Calculated properties

* trigonal PuMgRbCl6 (P-31c, No. 163): r2SCAN+U magnetisation μ_0M 0.20 T
* tetragonal NiRbFr2F6 (I4/mmm, No. 139): r2SCAN+U magnetisation μ_0M 0.060 T
* monoclinic IrY3Sr (P2_1/m, No. 11): r²SCAN magnetisation μ_0M 0.004 T, spin polarization at E_F 1 %
* TiFe4Pd (F-43m): r²SCAN magnetisation μ_0M 1.37 T, spin polarization at E_F -75 %
* tetragonal La5Ge2Bi (I4/mcm, No. 140): r²SCAN magnetisation μ_0M 0.17 T, spin polarization at E_F 52 %
* Y3MnGa12 (P4/mmm): r²SCAN magnetisation μ_0M 0.15 T, spin polarization at E_F -17 %
* monoclinic MnMg5Cl12 (C2/m, No. 12): r2SCAN+U+rVV10 magnetisation μ_0M 0.15 T
* tetragonal Pd9TiZr2 (P4/mmm, No. 123): r²SCAN magnetisation μ_0M 0.021 T, spin polarization at E_F 71 %
* Ba3Ag2 (R-3): r²SCAN magnetisation μ_0M 0.015 T, spin polarization at E_F 9 %
* triclinic C18H20MnN4O8 (P-1, No. 2): r2SCAN+rVV10 magnetisation μ_0M 0.13 T
* monoclinic NpO5S (C2/c, No. 15): r²SCAN magnetisation μ_0M 0.31 T
* tetragonal Ag3Ba5 (P4/ncc, No. 130): r²SCAN magnetisation μ_0M 0.002 T, spin polarization at E_F 0.0 %
* hexagonal Al3Rh2La (P6/mmm, No. 191): r²SCAN magnetisation μ_0M 0.056 T, spin polarization at E_F 31 %
* tetragonal Ce4NaS5 (I4/m, No. 87): r²SCAN magnetisation μ_0M 0.11 T, spin polarization at E_F 16 %
* YNi11Si (C2/m): r²SCAN magnetisation μ_0M 0.39 T, spin polarization at E_F -62 %
* triclinic Lu5Gd3O12 (P1, No. 1): r²SCAN magnetisation μ_0M 0.28 T
* rhombohedral ReAgF6 (R-3, No. 148): r²SCAN magnetisation μ_0M 0.19 T
* Na2LiPuBr6 (R3): r2SCAN+U magnetisation μ_0M 0.19 T
* rhombohedral NiAg3Cl6 (R-3, No. 148): r2SCAN+U magnetisation μ_0M 0.052 T, spin polarization at E_F 90 %
* NbNiRh2 (P4/mmm): r²SCAN magnetisation μ_0M 0.14 T, spin polarization at E_F -57 %
* monoclinic Zn3V4Hf2C3 (C2/c, No. 15): r²SCAN magnetisation μ_0M 0.066 T, spin polarization at E_F -5 %
* Sc2FeRuRh4B2 (P4/mbm): r²SCAN magnetisation μ_0M 0.39 T, spin polarization at E_F 60 % [measured: Sc2FeRuRh4B2 (phase not stated): saturation moment per atom 0.31 μB (4 K, at 2 T)]
* Li6CrBr8 (I4/mmm): r2SCAN+U magnetisation μ_0M 0.14 T
* rhombohedral RuRh2CaO6 (R3, No. 146): r²SCAN magnetisation μ_0M 0.21 T